DFT results

According to DFT-r2SCAN, W2Mo2GeSi7 in P4mm has a unit-cell parameter a of 3.222 angstrom and a c-axis length of 15.72 angstrom.
According to DFT-PBEsol, AgAsGa$_2$Se$_2$ in F222 has a unit-cell parameter a of 5.637 angstrom, a unit-cell edge length b of 5.640 angstrom, a c-axis length of 18.00 angstrom, a density of 5.573 g/cm³, an average distance from each atom to its closest neighbor of 2.471 angstrom and a mean Se–neighbor distance (4 nearest neighbors) of 2.524 angstrom.
According to DFT-r2SCAN, As$_5$In$_8$N$_3$ in I-4m2 has a unit-cell parameter a of 8.058 angstrom and a c-axis length of 11.35 angstrom.
According to DFT-r2SCAN, a substitutional ruthenium dopant in face-centered cubic Rh (1 in 27) has a unit-cell parameter a of 3.799 angstrom, a mean distance between the dopant and its 12 nearest neighbours of 2.666 angstrom and a change in cell volume per atom of -0.071 %.
At the DFT-r2SCAN level, Pd substituting for Ag in Sc4AgCu2Ga in R-3m (1 in 4) shows a unit-cell parameter a of 4.668 angstrom, a c-axis length of 22.96 angstrom, a mean distance between the dopant and its 8 nearest neighbours of 2.824 angstrom and a change in cell volume per atom of -0.723 %.
At the DFT-r2SCAN level, In substituting for Ga (site 2 of 6) in Ga6As5Sb in P3m1 (1 in 18) shows a unit-cell parameter a of 4.081 angstrom, a c-axis length of 20.01 angstrom, a mean distance between the dopant and its 4 nearest neighbours of 2.616 angstrom and a change in cell volume per atom of 1.395 %.
According to DFT-PBEsol, a (11-20) surface slab of Ca$_2$N (about 7 Å thick) has a unit-cell parameter a of 6.178 angstrom, a unit-cell edge length b of 6.669 angstrom, an average distance from each atom to its closest neighbor of 2.219 angstrom and a distance between the outermost atomic planes of 5.361 angstrom.
At the DFT-HSE06 level, Cd$_3$SeTe$_2$ in Cc shows a unit-cell parameter a of 7.864 angstrom, a unit-cell edge length b of 13.63 angstrom, a c-axis length of 7.859 angstrom, a density of 5.615 g/cm³, an average distance from each atom to its closest neighbor of 2.726 angstrom and an angle β between the conventional lattice vectors a and c of 109.4 °.
At the DFT-r2SCAN level, a cadmium dopant on a copper site (site 3 of 3) in Cu$_5$S$_7$Si$_2$ in P1 (1 in 10) shows a unit-cell parameter a of 5.314 angstrom, a unit-cell edge length b of 6.395 angstrom, a c-axis length of 8.211 angstrom, a mean distance between the dopant and its 4 nearest neighbours of 2.504 angstrom and a change in cell volume per atom of 2.789 %.
At the DFT-PBEsol level, AgCoCu$_6$ in P4/mmm shows a unit-cell parameter a of 3.640 angstrom and a c-axis length of 7.190 angstrom.
At the DFT-r2SCAN level, a copper dopant on a chromium site in C$_3$Cr$_2$La$_2$ in C2/m (1 in 8) shows a unit-cell parameter a of 10.40 angstrom, a unit-cell edge length b of 3.612 angstrom, a c-axis length of 5.862 angstrom, a mean distance between the dopant and its 4 nearest neighbours of 2.092 angstrom and a change in cell volume per atom of 0.373 %.
According to DFT-r2SCAN, a cadmium dopant on a silicon site in Mn5Si3-type Si$_3$Y$_5$ (16.7% Cd) has a unit-cell parameter a of 8.519 angstrom, a c-axis length of 6.468 angstrom, a mean distance between the dopant and its 11 nearest neighbours of 3.271 angstrom and a change in cell volume per atom of 2.864 %.